Simulation summary

At the transition-state theory on r2SCAN+rVV10 level, the etch step (*O)3SiF + HF(g) + MeOH(g) → (*O)2SiF2 + *OH + CH3OH(g) (HF breaking the Si-O back bond, with MeOH as the proton's relay) on amorphous SiO₂ surface bearing 4.1 OH per square nanometer (Si center, neighbors before reaction F (1.58 Å), O (1.60 Å), O (1.61 Å) and O (1.63 Å), scission of the 1.63 Å bond, 1.45 nm² cell) (remark: this method missed its lab check on barriers; one patch of a glass that a learned potential made; one site of one small amorphous model; the reference surface relaxed to a lower form; the surface is metastable, as it has a lower form) shows a log10 of the rate constant of crossing the barrier in s⁻¹ (from the adsorbed state, 25 °C) of 1.0, a log10 of the rate constant of crossing the barrier in s⁻¹ (from the adsorbed state, 250 °C) of 5.6 and a log10 of the rate constant of crossing the barrier in s⁻¹ (from the adsorbed state, 600 °C) of 8.1.
At the transition-state theory on rev-vdW-DF2//r2SCAN+rVV10 level, the reaction N-Ta(NH2)2(NMe2)2* + NH3 → N-Ta(NH2)3(NMe2)* + HNMe2 (co-reactant's ligand exchange; following N-H* + Ta(NMe2)5 → N-Ta(NMe2)4* + HNMe2 and then N-Ta(NMe2)4* + NH3 → N-Ta(NH2)(NMe2)3* + HNMe2 and then N-Ta(NH2)(NMe2)3* + NH3 → N-Ta(NH2)2(NMe2)2* + HNMe2; the grafted Ta is bonded to one NH of the surface) on β-Si3N4(0001) with 6.0 NH2 and 6.0 NH per nm² (1.50 nm² cell) (remark: r2SCAN+rVV10 missed its lab check on barriers) shows a log10 of the rate constant of crossing the barrier in s⁻¹ (from the adsorbed state, 300 °C) of 5.0 and a log10 of the rate constant of crossing the barrier in s⁻¹ (from the adsorbed state, 400 °C) of 6.0.
According to transition-state theory on ωB97M-V//r2SCAN+rVV10, the reaction O-H* + SiH(NMe2)3 → O-SiH(NMe2)2* + HNMe2 (first ligand exchange) on hydroxylated α-Al2O3(0001), with 5.1 terminal OH and 5.1 bridging OH per nm² (1.37 nm² cell) (remark: r2SCAN+rVV10 missed its lab check on barriers; a lower path may exist) has a log10 of the rate constant of crossing the barrier in s⁻¹ (from the adsorbed state, 100 °C) of -1.1, a log10 of the rate constant of crossing the barrier in s⁻¹ (from the adsorbed state, 200 °C) of 1.8, a log10 of the rate constant of crossing the barrier in s⁻¹ (from the adsorbed state, 300 °C) of 3.7 and a log10 of the rate constant of crossing the barrier in s⁻¹ (from the adsorbed state, 400 °C) of 5.0.
At the transition-state theory on HSE06-D3(BJ)//r2SCAN+rVV10 with a ωB97M-V cluster correction level, the etch step (*Si)SiF3 + Cl(g) → *Si• + SiClF3(g) (Cl• breaking the last Si-Si back bond; once the site has reacted with 2 F2) on Si(110) with one F on each top Si atom (1.25 nm^2 surface supercell) (remark: r2SCAN+rVV10 missed its lab check on barriers; a barrierless path may exist; semilocal DFT tends to lower or remove radicals' barriers) shows a log10 of the rate constant of crossing the barrier in s⁻¹ (from the adsorbed state, 25 °C) of 4.0.
At the transition-state theory on HSE06-D3(BJ)//r2SCAN+rVV10 with a ωB97M-V cluster correction level, the etch step (*Ge)GeBr3 + F(g) → *Ge• + GeBr3F(g) (F• breaking the last Ge-Ge back bond; once the site has reacted with 2 Br2) on Ge(100)-(2×1), with one Br on each dimer atom (1.28 nm² cell) (remark: r2SCAN+rVV10 missed its lab check on barriers; includes the strain of a crowded layer; semilocal DFT tends to lower or remove radicals' barriers) shows a log10 of the rate constant of crossing the barrier in s⁻¹ (from the adsorbed state, 25 °C) of 10.9, a log10 of the rate constant of crossing the barrier in s⁻¹ (from the adsorbed state, 250 °C) of 11.5 and a log10 of the rate constant of crossing the barrier in s⁻¹ (from the adsorbed state, 600 °C) of 11.8.